formula  symmetry  system  theory  calculated Eg [eV]  expt.
CsB2C6  Amm2  +1.6% uniaxial strain along [010]  DFT (PBE)  0.00  -
ditantalum pentoxide  I4/mmm  at a pressure of 5 GPa  HSE06@PBE  3.55  Ta2O5 (phase not stated) at ambient pressure: band gap = 3.9 eV
CoPtSi2  Pmc21  +3.38% shear strain between [100] and [010]  DFT (PBEsol)  0.00  -
Hg4 In1 Sr2 Tl1  R-3m  uniaxial [0001] strain of -3.6%, laterally clamped  DFT (PBE)  0.00  -
europium monotelluride  Fm-3m  uniaxial [111] strain of +2%, laterally clamped  DFT (PBE)  0.00  unstrained EuTe (Fm-3m): optical gap = 2.0 eV (300 K, absorption edge, Eu 4f to 5d)
stannic sulfide  I-42d  -  HSE06 hybrid DFT  3.02  SnS2 (P-3m1): band gap = 2.22 eV (single crystal, n-type, grown by chlorine vapor transport)
As1 Cl9 Cs3 Sb1  P3m1  -  TPSS  2.65  -
Ir7 Pt1  Cmmm  (010) in-plane biaxial strain of -2.4%  DFT (PBEsol)  0.00  -